First-principles data

r2SCAN+rVV10 run on CaMg₅Sb₄ (P-3m1, trigonal) finished: number of 5s electrons per antimony atom in filled states = 1.8, Sb 5s-band center vs. VBM (occupied states) = -9.24 eV, number of 5p electrons per antimony atom in filled states = 5.0, Sb 5p-band center vs. VBM (occupied states) = -2.29 eV
r2SCAN run on Bi₅Sb₂O₁₂ (C2/m, monoclinic) finished: VLT (10 nm film) = 86 %, hyperbolic spectral bandwidth Δ(ħω) = 0.35 eV, average interband dielectric loss factor ε″ over the 800–2500 nm band = 2.7
r2SCAN+U run on La₄Mn₅Si₄O₂₂ (C2/m, monoclinic) finished: largest on-site spin moment (sphere-integrated) = 4.23 Bohr magnetons
r2SCAN run on Ba₂PtO₄ (I4/mmm, tetragonal) finished: number of 5p electrons per barium atom in filled states = 5.9, centroid of the occupied Ba 5p PDOS (E_F = 0) = -11.41 eV, number of 5d electrons per platinum atom in filled states = 7.6, centroid of the occupied Pt 5d PDOS (E_F = 0) = -3.94 eV, number of 2p electrons per oxygen atom in filled states = 5.2, centroid of the occupied O 2p PDOS (E_F = 0) = -2.76 eV
r2SCAN+rVV10 run on La₃SnAs (Pnma, orthorhombic) finished: local magnetic moment on Sn = -0.03 Bohr magnetons
r2SCAN + spin-orbit coupling run on As₂Se₃ (Pnma, orthorhombic) finished: valence-band spin-splitting energy = 0.00 meV, coefficient α of the SOC-induced valence-band spin splitting = 0.00 eV Å, spin splitting of the conduction band = 0.00 meV, conduction-band spin-splitting coefficient α = 0.00 eV Å
r2SCAN run on BaCa₂LaPt (P4/mmm, tetragonal) finished: ρλ along the worst axis = 35.2 ×10⁻¹⁶ Ω m²
r2SCAN run on sulvanite Cu₃NbSe₄ finished: dE_g/dP = -11.3 meV/GPa, calculated volume deformation potential of the band gap a_V = 0.43 eV, calculated hydrostatic deformation potential of the lowest direct gap (dE/d ln V) = 0.64 eV, bulk modulus −V(∂P/∂V) = 38.3 GPa
r2SCAN run on La₃Au₅Zn₆ (Immm, orthorhombic) finished: average Bader volume of La = 21.7 Å^3, average Bader volume of Au = 25.3 Å^3, average Bader volume of Zn = 15.1 Å^3
r2SCAN run on CuCrTiS₄ (P2/m, monoclinic) finished: magnitude of e²qQ/h at the Ti site = 8.39 MHz, highest ν_NQR(Ti) = 1.74 MHz
r2SCAN run on Y₄Pt₃ (R-3, rhombohedral) finished: N(E_F) including spin-orbit coupling = 0.49 per eV per atom, SOC-corrected cohesive energy = 5.69 eV/atom
r2SCAN run on Zr₂Pd₉Sn (P4/mmm, tetragonal) finished: ρλ along the worst axis = 112 ×10⁻¹⁶ Ω m²